[LAK on r2SCAN geometries] non-crystalline In–Ga–Zn oxide with [In]:[Ga]:[Zn] = 3:1:1, In atom (bonded to 6 O; 3.70 Å from the defect) at an O vacancy (charge +2; the missing O was bonded to 2 In, 1 Ga and 1 Zn; nearest metals Zn at 2.1 Å, In at 2.5 Å, In at 2.5 Å, Ga at 2.7 Å and In at 3.5 Å) (remark: such values missed their lab check, which had only other elements; a learned potential made the glass; includes a lasting rearrangement of the glass): indium-115 quadrupolar coupling C_Q = -160 MHz
[r2SCAN with semicore states] In-Ga-O in the amorphous phase (In:Ga at. ratio 3:1), In atom (bonded to 6 O at 2.06 to 2.60 Å), sample 4, generated by quenching, no defect introduced (remark: such values missed their lab check, which had only other elements; a learned potential made the glass): indium-115 quadrupolar coupling C_Q = 253 MHz
[LAK on r2SCAN geometries] amorphous In2O3, In atom (bonded to 4 O; 2.75 Å from the defect) at an O vacancy holding two H (charge +2; as one H on metal and a hydroxyl; the missing O was bonded to 4 In; nearest metals In at 1.9 Å, In at 2.2 Å, In at 2.3 Å, In at 2.5 Å and In at 3.7 Å) (remark: such values missed their lab check, which had only other elements; a learned potential made the glass; the sign means little, as η is near 1): indium-115 quadrupolar coupling C_Q = 185 MHz
[LAK on r2SCAN geometries] non-crystalline In–Ga–Zn oxide with [In]:[Ga]:[Zn] = 1:1:4, In atom (bonded to 6 O at 2.12 to 2.33 Å), sample 2, generated by quenching, no defect introduced (remark: such values missed their lab check, which had only other elements; a learned potential made the glass): indium-115 quadrupolar coupling C_Q = -146 MHz
[HSE06 on r2SCAN geometries] non-crystalline In–Ga–Zn oxide with [In]:[Ga]:[Zn] = 2:1:1, In atom (bonded to 5 O at 2.08 to 2.19 Å) (the lower in coupling of 2 such), sample 1, generated by quenching, no defect introduced (remark: such values missed their lab check, which had only other elements; a learned potential made the glass): indium-115 quadrupolar coupling C_Q = -219 MHz
[HSE06 on r2SCAN geometries] underdense amorphous InGaZnO4 of density 5.53 g/cm³, In atom (neighbours O at 1.97, 2.01, 2.07 and 2.20 Å; nearest metal Ga at 2.75 Å; 3.32 Å from the defect) at an O vacancy (charge +2; the missing O was bonded to 2 In and 1 Zn; nearest metals Zn at 2.8 Å, In at 2.9 Å, Zn at 3.2 Å, In at 3.3 Å and Ga at 3.6 Å) (remark: such values missed their lab check, which had only other elements; a learned potential made the glass): indium-115 quadrupolar coupling C_Q = 426 MHz, EFG tensor asymmetry = 0.15
[HSE06 on r2SCAN geometries] In-Zn-O in the amorphous phase (In:Zn at. ratio 1:3), In atom (bonded to 6 O; 2.81 Å from the defect) at an O vacancy holding two H (charge +2; as one H on metal and a hydroxyl; the missing O was bonded to 2 In and 2 Zn; nearest metals Zn at 1.8 Å, Zn at 2.3 Å, In at 2.5 Å, In at 2.6 Å and Zn at 2.8 Å) (remark: such values missed their lab check, which had only other elements; a learned potential made the glass): indium-115 quadrupolar coupling C_Q = -208 MHz
[DFT-r2SCAN] amorphous In-Ga-Zn oxide (In:Ga:Zn = 5:1:6), In atom (bonded to 4 O; 2.20 Å from the defect) at an O vacancy (charge +2; the missing O was bonded to 2 In and 2 Zn; nearest metals In at 2.2 Å, Zn at 2.2 Å, Zn at 2.2 Å, In at 2.3 Å and Zn at 3.6 Å) (remark: such values missed their lab check, which had only other elements; a learned potential made the glass; includes a lasting rearrangement of the glass): indium-115 quadrupolar coupling C_Q = -321 MHz, EFG tensor asymmetry = 0.81